Calculations on the point defect Pt_i in tetragonal ZrO2 with G0W0 from r2SCAN + r2SCAN relaxation energies (remark: a lower state may be missing; spin-orbit coupling matters here, and is left out; less sure for a partly filled d or f shell; the host's gap may be too narrow; not converged with the cell's size; not checked against measurements) yield a trap level Et − Ev (+2/0) of 3.38 eV.
Calculations on the point defect Mo_Mg in rutile MgF2 (P4_2/mnm) with r2SCAN with HSE06 band edges (remark: less sure for a partly filled d or f shell; a charge may not be stable; the host's gap may be too narrow) yield a trap level Et − Ev (0/-2) of 9.31 eV and a trap depth Ec − Et (0/-2) of 0.15 eV.
With DFT-r2SCAN, we obtain for an extra Ru atom in organosilicate glass (SiCOH) with CH2 as a quarter of its bridges (mean over cells' lowest sites) (remark: not checked against measurements; the glass is a bond-switching model; an electronic state is unsure; inside a band) a trap level Et − Ev (+3/+2) of -1.31 eV.
Calculations on interstitial Ti in β-Si3N4 (P63/m) (net spin 1 μB at charge -1 and 0 μB at charge -2) with HISS (remark: one charge is never the lowest (negative U); this method missed its lab check) yield a trap level Et − Ev (-1/-2) of 5.45 eV and a trap depth Ec − Et (-1/-2) of 1.17 eV.
With DFT-HSE06, we obtain for the point defect V_Si in 3C-SiC (global-minimum configuration found for each charge state) (remark: the same atoms are lower as another defect; the spin is unsure; not checked against measurements) a trap level Et − Ev (+1/0) of 0.09 eV, a pressure derivative of the (+1/0) level position above the valence-band maximum of 1 meV/GPa and a d[EC − ε(+1/0)]/dP of -4 meV/GPa.
With DFT-HSE06, we obtain for the point defect B_O in monoclinic HfZrO4 (P2_1) (ordered alloy, Wyckoff position 2a, neighbors: 2 Zr + 1 Hf + 1 O, mean distance 2.21 Å) (remark: the host's gap may be too narrow) a trap level Et − Ev (+3/+1) of 3.83 eV, a trap depth Ec − Et (+3/+1) of 1.91 eV, a trap level Et − Ev (+1/-1) of 4.10 eV, a trap depth Ec − Et (+1/-1) of 1.64 eV, a trap level Et − Ev (-1/-3) of 4.65 eV and a trap depth Ec − Et (-1/-3) of 1.09 eV.
Calculations on the point defect Si_i in hexagonal CdS with G0W0 from r2SCAN + r2SCAN+rVV10 relaxation energies (remark: a lower state may be missing; a charge may not be stable; not converged with the cell's size; not checked against measurements) yield a trap level Et − Ev (+1/0) of 2.00 eV.
With DFT-HSE06, we obtain for nitrogen substituting for oxygen in amorphous In2O3 (mean over 4 sites with 3 In around the replaced O) (remark: a learned potential made the glass; not checked against measurements, and a related check on crystals missed) a trap level Et − Ev (+1/-1) of 1.85 eV.
With r2SCAN+rVV10 + spin-orbit coupling, we obtain for Ga_Ge in free-standing puckered monolayer GeSe (remark: such values missed their lab check) a trap level Et − Ev (+1/0) of 0.22 eV, a trap depth Ec − Et (+1/0) of 1.35 eV, a (+1/0) charge transition level relative to the vacuum level of -4.75 eV, a trap level Et − Ev (0/-1) of 0.86 eV, a trap depth Ec − Et (0/-1) of 0.71 eV and a (0/-1) charge transition level relative to the vacuum level of -4.11 eV.
With r2SCAN+rVV10 with HSE06 band edges, we obtain for the point defect H_Sb in zinc-blende GaSb (remark: an unsure finite-size correction; a charge may not be stable; spin-orbit coupling matters here, and is left out) a trap level Et − Ev (+2/0) of 0.07 eV and a trap depth Ec − Et (+2/0) of 0.81 eV.
With dielectric-dependent range-separated hybrid r2SCAN, we obtain for Ti on Mo's site beside an adatom of H in free-standing monolayer 2H-MoSe2 (remark: depends on the cell's size; the same atoms are lower as another defect; such values missed their lab check) a trap level Et − Ev (+1/0) of 0.15 eV, a trap depth Ec − Et (+1/0) of 2.28 eV and a (+1/0) charge transition level relative to the vacuum level of -5.83 eV.
Calculations on the point defect Mo_Al in monoclinic Al7BN8 (Cm) (alloy with ordered site occupancy, 4b crystallographic site with 4 adjacent nitrogen atoms, 1.90 Å away on average) with DD-RSH-CAM (remark: less sure for a partly filled d or f shell; a charge may not be stable; the carriers may be the host's own) yield a trap level Et − Ev (-2/-3) of 5.71 eV and a trap depth Ec − Et (-2/-3) of 0.20 eV.
With HSE06 on r2SCAN geometries, we obtain for one excess Mg atom in organosilicate low-k dielectric (SiCOH) with 1/4 of bridges as CH2 (most stable site in each amorphous cell, cell-averaged) (remark: not checked against measurements; the glass is a bond-switching model) a trap level Et − Ev (+2/0) of 3.17 eV.
Calculations on the Sn_Si–Pt_Si pair in diamond cubic Si (Fd-3m) (spin-polarized, total moment 1 μB at charge state +1 and 0 μB at charge state 0) with DD-r2SCAN (remark: the spin is unsure) yield a trap level Et − Ev (+1/0) of 0.37 eV and a trap depth Ec − Et (+1/0) of 0.78 eV.
Calculations on Cl_S point defect in 1L Janus WSSe (2H), free-standing with rev-vdW-DF2 (remark: such values missed their lab check) yield a trap level Et − Ev (+1/0) of 1.22 eV, a trap depth Ec − Et (+1/0) of 0.52 eV, a (+1/0) charge transition level relative to the vacuum level of -4.42 eV, a trap level Et − Ev (0/-1) of 1.82 eV, a trap depth Ec − Et (0/-1) of -0.07 eV and a (0/-1) charge transition level relative to the vacuum level of -3.82 eV.
Calculations on O-site N in amorphous In-Zn mixed oxide ([In]:[Zn] = 1:5) (O site, d(O–Zn) = 1.94, 1.96, 1.96, 2.03 Å in the pristine structure) with DFT-r2SCAN (remark: a learned potential made the glass; not checked against measurements, and a related check on crystals missed; one site in one model) yield a trap level Et − Ev (+1/-1) of 0.46 eV.
With DFT-HSE06, we obtain for the point defect As_O in normal spinel MgAl2O4 (remark: the host's gap may be too narrow; not checked against measurements) a trap level Et − Ev (+1/0) of 3.60 eV, a trap depth Ec − Et (+1/0) of 3.58 eV, a trap level Et − Ev (0/-1) of 4.24 eV and a trap depth Ec − Et (0/-1) of 2.95 eV.
With HSE06 + a hydrogenic model with r2SCAN's band mass, we obtain for the point defect H_O in cubic perovskite SrTiO3 (remark: the host's gap is unsure; this method missed its lab check) a trap level Et − Ev (+1/0) of 3.33 eV and a trap depth Ec − Et (+1/0) of 0.00 eV.
With r2SCAN with HSE06 band edges, we obtain for C on B's site in cubic BAs (F-43m) (remark: this method missed its lab check) a trap level Et − Ev (+1/0) of 1.47 eV and a trap depth Ec − Et (+1/0) of 0.35 eV.
Calculations on an in-layer tungsten interstitial in freestanding single-layer 2H-WSe2 biaxially stretched by 2% with dielectric-dependent range-separated hybrid r2SCAN (remark: the same atoms are lower as another defect; such values missed their lab check) yield a trap level Et − Ev (+1/0) of 0.80 eV, a trap depth Ec − Et (+1/0) of 1.49 eV, a (+1/0) charge transition level relative to the vacuum level of -5.05 eV, a trap level Et − Ev (0/-1) of 2.00 eV, a trap depth Ec − Et (0/-1) of 0.29 eV and a (0/-1) charge transition level relative to the vacuum level of -3.85 eV.
Calculations on the point defect Li_i in monoclinic InAl7N8 (Cm) (atomically ordered alloy) with HSE06 + a hydrogenic model with r2SCAN's band mass (remark: a lower state may be missing; the host's gap may be too narrow; this method missed its lab check) yield a trap level Et − Ev (+1/0) of 4.50 eV and a trap depth Ec − Et (+1/0) of 0.05 eV.
Calculations on the point defect As_Se in cristobalite-like GeSe2 (I-42d) with DD-RSH-CAM (remark: this method missed its lab check) yield a trap level Et − Ev (+1/0) of 0.62 eV, a trap depth Ec − Et (+1/0) of 2.25 eV, a trap level Et − Ev (0/-1) of 1.58 eV and a trap depth Ec − Et (0/-1) of 1.29 eV.
Calculations on the point defect S_O in rutile GeO2 with G0W0 from r2SCAN + r2SCAN relaxation energies (remark: the host's gap may be too narrow; not converged with the cell's size; not checked against measurements) yield a trap level Et − Ev (+2/+1) of 1.00 eV and a trap level Et − Ev (+1/0) of 1.46 eV.
With DFT-HSE06, we obtain for Si on Hf's site in monoclinic HfO2 (P21/c) (in its lowest form at each charge) (remark: not checked against measurements) a trap level Et − Ev (0/-1) of 4.72 eV, a pressure derivative of the (0/-1) level position above the valence-band maximum of 26 meV/GPa and a d[EC − ε(0/-1)]/dP of -25 meV/GPa.